Formula	Space group	Case	Theory	Remark	Result
Cu2ZnCdGa2S6	P1, #1	ε_biax = -2.4% in the (001) plane	DFT-HSE06	-	largest Cd–ligand distance in the first coordination shell 2.558 Å; lattice strain Δd/d0 of the (001) planes 1.655 %
Mg2Cd3S3Se2	Imm2	+0.5% uniaxial strain along [001]	DFT-HSE06	-	largest Cd–ligand distance in the first coordination shell 2.643 Å; strain averaged over the two transverse directions -0.201 %
La4Co2ZnCd2	Pm, #6	ε_biax = +1.5% in the (001) plane	DFT-r2SCAN	-	largest Cd–ligand distance in the first coordination shell 3.519 Å; lattice strain Δd/d0 of the (001) planes -1.634 %
Mg2Cd2HgTe5	Cm, #8	ε_biax = +1% in the (001) plane	DFT-r2SCAN	-	largest Cd–ligand distance in the first coordination shell 2.851 Å; lattice strain Δd/d0 of the (001) planes -1.164 %
Au2CdGeS4	Pmn21	-1.6% biaxial strain in the (100) plane	DFT-r2SCAN	-	largest Cd–ligand distance in the first coordination shell 2.940 Å; lattice strain Δd/d0 of the (100) planes 1.246 %
Pb4CdTe5	C2/m	at 4.5 GPa	DFT-HSE06	-	largest Cd–ligand distance in the first coordination shell 3.030 Å; volume change -8.139 %
Cd2PtSn	Cmc21	+1% uniaxial strain along [001]	DFT-r2SCAN	-	largest Cd–ligand distance in the first coordination shell 3.578 Å; strain averaged over the two transverse directions -0.384 %
Sr9Cd4Bi9	Pbam	-1% biaxial strain in the (010) plane	DFT-r2SCAN	-	largest Cd–ligand distance in the first coordination shell 3.767 Å; lattice strain Δd/d0 of the (010) planes 0.799 %
Pb3Sn2CdTe6	C2/m, #12	external pressure of 0.5 GPa	DFT-HSE06	-	largest Cd–ligand distance in the first coordination shell 3.096 Å; volume change -1.117 %
Pb6Cd4Se4TeS5	Pm, #6	uniaxially strained by -4.5% along [100]	DFT-HSE06	-	largest Cd–ligand distance in the first coordination shell 3.331 Å
C28H32CdO9	C2	at 1.5 GPa	r²SCAN+D3(BJ)	doubtful	largest Cd–ligand distance in the first coordination shell 2.742 Å
CdHgZn2Te4	Cm, #8	ε_biax = -1% in the (001) plane	DFT-r2SCAN	-	largest Cd–ligand distance in the first coordination shell 2.812 Å; lattice strain Δd/d0 of the (001) planes 1.074 %
Cd4MgHgSe4Te2	Pmm2, #25	-	DFT-HSE06	-	largest Cd–ligand distance in the first coordination shell 2.811 Å
Ag2CdSiS2Se2	C2, #5	ε_biax = +1.6% in the (001) plane	DFT-HSE06	-	largest Cd–ligand distance in the first coordination shell 2.680 Å
Ba2Cu2Cd2Te5	P1, #1	external pressure of 0.5 GPa	DFT-HSE06	-	largest Cd–ligand distance in the first coordination shell 3.110 Å; volume change -1.631 %
Cd3HgTe4	Fmm2, #42	uniaxially strained by +1.5% along [110]	DFT-HSE06	-	largest Cd–ligand distance in the first coordination shell 2.851 Å
Ca2CdPBi	Cmc21	-1.5% uniaxial strain along [100]	DFT-HSE06	-	largest Cd–ligand distance in the first coordination shell 2.852 Å; strain averaged over the two transverse directions 0.418 %
SrCd6ZnAg3	Amm2	at 6 GPa	DFT-r2SCAN	-	largest Cd–ligand distance in the first coordination shell 3.394 Å; volume change -7.772 %
Cu4ZnCdAl2Te8	Amm2, #38	ε_biax = +1% in the (001) plane	DFT-r2SCAN	-	largest Cd–ligand distance in the first coordination shell 2.801 Å; lattice strain Δd/d0 of the (001) planes -1.403 %
La2Cd2Ge	Cmcm, #63	-	DFT-r2SCAN	-	largest Cd–ligand distance in the first coordination shell 2.779 Å
AgCdGaTe2Se	Cc, #9	ε_biax = +1.5% in the (100) plane	DFT-HSE06	-	largest Cd–ligand distance in the first coordination shell 2.911 Å; lattice strain Δd/d0 of the (100) planes -1.145 %
CdAsI	P21/m, #11	ε_biax = +1.5% in the (001) plane	rVV10	-	largest Cd–ligand distance in the first coordination shell 2.852 Å; lattice strain Δd/d0 of the (001) planes -1.833 %
Cd2Mg3S3Se2	Imm2, #44	ε_biax = +0.8% in the (010) plane	DFT-r2SCAN	-	largest Cd–ligand distance in the first coordination shell 2.644 Å; lattice strain Δd/d0 of the (010) planes -0.747 %
cadmium(II) oxide (CdO)	P63mc, #186	external pressure of 16 GPa	DFT-PBEsol	doubtful	largest Cd–ligand distance in the first coordination shell 2.351 Å